Calculated properties

crystal & space group & system & theory & remark & result \\
\hline
HgSb2F12 & P-1, no. 2 & - & r²SCAN+rVV10 & - & E above hull 0.0 meV per atom; crystal binding energy relative to isolated atoms 3.47 eV atom⁻¹; crystallographic density D_x 5.32 g/cm^3; formation energy with SOC -2.325 eV atom⁻¹ \\
BaCN2 & R-3c & N vacancy & DD-RSH-CAM & further charges may be stable; By its imaginary polar vibration the perfect crystal would distort at 0 K, and these numbers are for the undistorted form & charge-state transition level (+/0) referenced to the VBM 4.25 eV; charge-state transition level (+/0) under the CBM 0.46 eV \\
SrSbS2F & P-1, no. 2 & Te substituting for Sb, site 2i at 0.23 0.96 0.37 & HSE06 & further charges may be stable & charge-state transition level (+/-) referenced to the VBM 1.38 eV; charge-state transition level (+/-) under the CBM 0.68 eV \\
ZnO & - & In substituting for Zn adjacent to Sn substituting for Zn & r2SCAN & - & charge-state transition level (3+/2+) referenced to the VBM 0.83 eV; charge-state transition level (2+/+) referenced to the VBM 1.05 eV \\
MgGeN2 & I-42d, no. 122 & C substituting for N & r²SCAN with HSE06 band edges & - & unpaired electron count at charge +3 0.00; unpaired electron count at charge +1 2; unpaired electron count at charge 0 1; unpaired electron count at charge -1 0.00 \\
Cs3In2Cl9 & R-3c & neutral Cs vacancy, Cs-rich & r²SCAN+rVV10 & - & formation energy before geometry optimization 6.63 eV \\
KLi4NbO5 & P-1, no. 2 & Li vacancy, site 2i at 0.16 -0.0 0.38 & r²SCAN with HSE06 band edges & further charges may be stable & unpaired electron count at charge 0 1; unpaired electron count at charge -1 0.00 \\
Ge(SO3)2 & P21/c & (10-1) surface, ending in O over O and O & r2SCAN & - & occupied surface-state energy referenced to the valence band top 0.69 eV; mean in-plane tensile surface stress 0.3 N/m \\